Simulation summary

## Zn3SeS2 (Cc)
r2SCAN results
remark: signs depend on the cell's orientation
Pockels coefficient (r23): -1.14 pm/V
Pockels coefficient (r13): -1.14 pm/V
Pockels coefficient (r31): 0.01 pm/V
Pockels coefficient (r53): 0.00 pm/V

## TaS5 (P2_1/m)
r2SCAN+rVV10 results
energy of formation: -0.54 eV/atom

## KIO4 (I41/a)
r2SCAN results
remark: without LO-TO splitting
top optical phonon: 859 cm-1

## Sr4RhZn3 (Pmm2)
r2SCAN results
highest phonon energy: 24 meV

## aluminium thiophosphate (I222), n-type conduction
r2SCAN+SOC results
Seebeck coefficient at 900 K (doping 1e+18 per cm³): -664 μV/K
Seebeck coefficient at 900 K (doping 1e+19 per cm³): -466 μV/K
Seebeck coefficient at 900 K (doping 1e+20 per cm³): -272 μV/K
Seebeck coefficient at 900 K (doping 1e+21 per cm³): -113 μV/K

## SrCdGeS4 (Ama2)
r2SCAN+rVV10 results
energy above hull: 0.0 meV/atom
cohesive energy: 3.98 eV/atom
density: 3.92 g/cm³
experiment: density = 3.908 g/cm³ (orthorhombic, calculated from lattice parameters)

## MgCdGe2P4 (I-4)
r2SCAN+SOC results
undoped Seebeck coefficient (a, 900 K): -219 μV/K
undoped Seebeck coefficient (c, 900 K): -195 μV/K

## Ag2Al2Te3Se (C2)
r2SCAN results
rms displacement along one axis (Al, 0 K): 5.4 pm
rms displacement along one axis (Al, 300 K): 11.6 pm
rms displacement along one axis (Se, 0 K): 4.6 pm
rms displacement along one axis (Se, 300 K): 12.2 pm
rms displacement along one axis (Ag, 0 K): 5.4 pm
rms displacement along one axis (Ag, 300 K): 17.3 pm

## TlBi2Cl7 (P-1)
r2SCAN+rVV10 results
mean phonon frequency (Tl): 35 cm-1
mean phonon frequency (Bi): 81 cm-1
mean phonon frequency (Cl): 150 cm-1

## Sr2Sc2O5 (C2/m)
r2SCAN results
strongest infrared line: 498 cm-1
strongest infrared line's intensity: 1522 km/mol
total infrared intensity: 7540 km/mol
highest polar longitudinal frequency: 719 cm-1

## Gd2W2O9 (P-1)
r2SCAN results
mean phonon frequency (Gd): 122 cm-1
mean phonon frequency (W): 204 cm-1
mean phonon frequency (O): 457 cm-1

## BaLaCuSe3 (Cmcm)
r2SCAN+rVV10 and r2SCAN results
strongest infrared line: 141 cm-1
strongest infrared line's intensity: 327 km/mol
total infrared intensity: 1200 km/mol
highest polar longitudinal frequency: 222 cm-1